First-principles data

alpha-alumina (R-3c, No. 167), (Zn_{Al}–Zn_{Al}) defect complex, charge 0, spin 1, about Ci symmetry, nucleus: O with 3 Al at 1.85 to 1.93 Å and 1 Zn at 2.10 Å, 2.51 Å from the atom with the most spin, mean of 2 alike; r2SCAN on HSE06 geometries (remark: HSE06, which gave the structure, may spread the hole too far; in a test radical the isotropic part was over 25% off the all-electron value); isotropic ¹⁷O hyperfine coupling a: -8.66 MHz; axial ¹⁷O hyperfine coupling b (A∥ = a + 2b): -5.56 MHz
monoclinic hafnium oxide, Rh_{Hf} defect, charge +1, spin 1, about C1 symmetry, nucleus: O with 1 Rh at 1.90 Å and 2 Hf at 2.12 Å, 1.9 Å from the atom with the most spin; PBEsol on HSE06 geometries; isotropic ¹⁷O hyperfine coupling a: -4.63 MHz; axial ¹⁷O hyperfine coupling b (A∥ = a + 2b): -10.2 MHz; quadrupole coupling eQVzz/h of ¹⁷O: -5.80 MHz; net spin on the atom (in its Voronoi cell): 0.120 electrons
monoclinic zirconia, (C_{O}–Cl_{O}) defect complex, charge -2, spin 1/2, on the O site with 4 Zr at a mean 2.21 Å and the O site with 3 Zr at a mean 2.09 Å, about C1 symmetry, nucleus: O with 4 Zr at 2.15 to 2.28 Å, 3.75 Å from the atom with the most spin; r2SCAN on HSE06 geometries (remark: in a test radical the isotropic part was over 25% off the all-electron value); isotropic ¹⁷O hyperfine coupling a: -2.58 MHz; axial ¹⁷O hyperfine coupling b (A∥ = a + 2b): -2.50 MHz
ordered Hf0.5Zr0.5O2 (Pc, No. 7), (F_{O}–Ga_{Hf}) defect complex, polar orthorhombic phase, Hf and Zr in alternate (001) planes, charge +1, spin 1/2, on the O site with 2 Hf and 1 Zr at a mean 2.11 Å, about C1 symmetry, nucleus: O with 1 Ga at 1.95 Å and 2 Zr at 2.05 to 2.20 Å, 2.76 Å from the atom with the most spin; DD-PBE0 on HSE06 geometries (remark: a lower, rearranged state exists); isotropic ¹⁷O hyperfine coupling a: -3.86 MHz; axial ¹⁷O hyperfine coupling b (A∥ = a + 2b): -5.25 MHz; quadrupole coupling eQVzz/h of ¹⁷O: -3.02 MHz; net spin on the atom (in its Voronoi cell): 0.028 electrons
alpha-quartz silica (P3_221, No. 154), Hg_{Si} defect, charge -1, spin 1/2, about C2 symmetry, nucleus: O with 1 Si at 1.58 Å and 1 Hg at 2.20 Å, 2.2 Å from the atom with the most spin, mean of 2 alike; r2SCAN on HSE06 geometries (remark: in a test radical the isotropic part was over 25% off the all-electron value); isotropic ¹⁷O hyperfine coupling a: -36.7 MHz; axial ¹⁷O hyperfine coupling b (A∥ = a + 2b): -36.3 MHz
monoclinic gallium oxide, (Li_{Ga}–S_{O}) defect complex, charge -1, spin 1/2, on the Ga site with 4 O at a mean 1.84 Å and the O site with 3 Ga at a mean 1.91 Å, about Cs symmetry, nucleus: O with 3 Ga at 1.83 to 1.95 Å, 2.96 Å from the atom with the most spin, mean of 2 alike; DD-PBE0 on HSE06 geometries (remark: this charge is never the stable one); isotropic ¹⁷O hyperfine coupling a: -8.51 MHz; axial ¹⁷O hyperfine coupling b (A∥ = a + 2b): -3.97 MHz; quadrupole coupling eQVzz/h of ¹⁷O: 5.66 MHz; net spin on the atom (in its Voronoi cell): 0.023 electrons
C-type yttrium oxide, (Ge_{Y}–N_{O}) defect complex, charge +1, spin 1/2, on the Y site with 6 O at a mean 2.28 Å, about C1 symmetry, nucleus: O with 4 Y at 2.22 to 2.36 Å, 3.16 Å from the atom with the most spin; r2SCAN on HSE06 geometries (remark: in a test radical the isotropic part was over 25% off the all-electron value); isotropic ¹⁷O hyperfine coupling a: -6.72 MHz; axial ¹⁷O hyperfine coupling b (A∥ = a + 2b): -3.75 MHz
hexagonal La2O3 (P-3m1), Hf on La's site next to a vacancy of O, charge -2, spin 3/2, on the O site with 4 La at a mean 2.39 Å, about C3v symmetry, nucleus: O with 5 La at 2.42 to 2.80 Å, 5.28 Å from the atom with the most spin, mean of 3 alike; PBEsol on HSE06 geometries (remark: the ground state is unsure); isotropic ¹⁷O hyperfine coupling a: 0.59 MHz; axial ¹⁷O hyperfine coupling b (A∥ = a + 2b): 0.08 MHz; quadrupole coupling eQVzz/h of ¹⁷O: 0.92 MHz; net spin on the atom (in its Voronoi cell): -0.002 electrons